MACE-MPA-0 (machine-learned potential) run on HfMnSi (Cmcm) finished: elastic Debye temperature = 401.5 K